alpha-quartz SiO2, complex formed by a native O interstitial and a Sn atom occupying a Si lattice site, charge 0, C1 symmetry, local vibrational mode: the only one, in a phonon gap; HSE06 at r2SCAN's lattice (remark: its lab check passed, but had no case like this); vibrational frequency in the harmonic approximation: 1006 1/cm
diamond cubic Si (Fd-3m), Se on Si's site next to interstitial Cl, charge +1, Cs symmetry, local vibrational mode: the only one, mainly a stretch of Si-Cl; r2SCAN; vibrational frequency in the harmonic approximation: 559 1/cm; vibrational wavenumber in the harmonic approximation using a cell with 64 sites and a single k point: 562 1/cm; harmonic wavenumber (³⁷Cl in place of ³⁵Cl at the defect's Cl): 552 cm-1; harmonic frequency with one ²⁸Si atom 2.05 Å from the defect's Cl replaced by ³⁰Si: 551 1/cm
alpha-Al2O3 (R-3c), complex formed by an interstitial H atom and an Y atom occupying an Al lattice site, charge +1, C1 symmetry, local vibrational mode: the 3rd highest of 3, a bend or wag of H across its bond to O; PBEsol at r2SCAN's lattice (remark: its lab check passed, but had no case like this; may lie within the host's longitudinal optical band); vibrational frequency in the harmonic approximation: 919 1/cm
wurtzite GaN (P6_3mc), complex formed by a Zn atom occupying a Ga lattice site and a B atom occupying a Ga lattice site, charge -1, C1 symmetry, local vibrational mode: the 3rd highest of 8; RPBE at r2SCAN's lattice (remark: may lie within the host's longitudinal optical band); vibrational frequency in the harmonic approximation: 744 1/cm
β-Si3N4(0001) surface terminated with 6.0 NH2 and 6.0 NH per nm², band of the symmetric N-H stretch of NH2 bonded to Si (one mode per cell) at the reacting site after the step Mo(CO)6 → Mo(CO)5* + CO, 1.5 nm² per periodic cell; PBEsol (remark: such values missed their lab check in r2SCAN+rVV10; the product may have lower forms); vibrational frequency in the harmonic approximation: 3406 1/cm
hydroxyl-terminated monoclinic HfO2(-111) with 2.3 terminal and 2.3 bridged OH per nm², band of the antisymmetric C-H stretch of CH3 bonded to N (the higher in wavenumber of 2 such; 2 modes per cell) at the reacting site after the step O-H* + SiMe2(NMe2)2 → O-SiMe2(NMe2)* + HNMe2, 1.3 nm² per periodic cell; rev-vdW-DF2 (remark: such values missed their lab check in r2SCAN+rVV10; the product may have lower forms); intensity-weighted average harmonic wavenumber: 3045 1/cm
monoclinic ZrO2 (P21/c), interstitial H next to interstitial H, charge 0, C1 symmetry, local vibrational mode: the 3rd highest of 4, a rattling of H2 mixed with its rotation, which is far from harmonic; HSE06 at r2SCAN's lattice; vibrational frequency in the harmonic approximation: 1088 1/cm
zinc-blende Si0.5Ge0.5 (F-43m), complex formed by an interstitial H atom and a P atom occupying a Ge lattice site, an ordered alloy, charge 0, C3v symmetry, local vibrational mode: the 3rd highest of 4, 2-fold degenerate; RPBE at r2SCAN's lattice; vibrational wavenumber in the harmonic approximation using a cell with 64 sites and a single k point: 439 1/cm
bare AlN(10-10), band of the Mo-N stretch of N bonded to two Al and Mo (one mode per cell) at the reacting site after the step MoO2Cl2 → MoO2Cl* + Cl*, 0.9 nm² per periodic cell; r2SCAN+rVV10 (remark: the product may have lower forms); vibrational frequency in the harmonic approximation: 911 1/cm
4H-SiC (P63mc), interstitial H, 4H polytype, charge +1, Cs symmetry, local vibrational mode: the 2nd highest of 3, a bend or wag of H across its bond to C; RPBE at r2SCAN's lattice (remark: may lie within the host's longitudinal optical band); vibrational frequency in the harmonic approximation: 974 1/cm